First-principles data

According to DFT-r2SCAN, monoclinic Mg₂HgS₂Se (Cm) (remark: without LO-TO splitting) has an ω_max(Γ) of 352 cm-1.